First-principles data

r²SCAN+D4+SOC predicts that Cu2GaAlSe4 (I-42m) has a CBM effective mass of 0.12 m_e.